Calculated properties

HSE06 ΔSCF on r2SCAN+rVV10 geometries gives a Hf atom (in C4H13HfN2O; bonded to 2 N and O, and to 2 O of the surface) of the adsorbed product of the step O-Hf(NMe2)3* + H2O → O-Hf(NMe2)2(OH)* + HNMe2 (earlier: Hf(NMe2)4 binds at O-H and loses NMe2 as HNMe2) on a-HfO2 with OH coverage of 6.7 nm⁻² (adsorbate coverage of 0.84 per nm²) (remark: not checked against measurements; one small patch, and a learned potential made the glass; the product may have lower forms; less sure for a transition metal in a compound) a Hf 4f7/2 binding energy shift relative to Hf bonded to 4 N in gas-phase Hf(NMe2)4 of 0.11 eV.